CaMgHgCl6 (calcium magnesium mercury chloride) (P-31c) by r²SCAN+rVV10 => electric field gradient Vzz at Hg 3.00 ×10²¹ V/m², (Vxx − Vyy)/Vzz at the Hg site 0.00, magnitude of e²qQ/h at the Hg site 28.0 MHz, maximum mercury nuclear quadrupole resonance (NQR) frequency 14.0 MHz
Au-Sn compound AuSn (Fddd) by r2SCAN meta-GGA => electric field gradient Vzz at Au 10.8 ×10²¹ V/m², (Vxx − Vyy)/Vzz at the Au site 0.17, magnitude of e²qQ/h at the Au site 143 MHz, maximum gold nuclear quadrupole resonance (NQR) frequency 71.6 MHz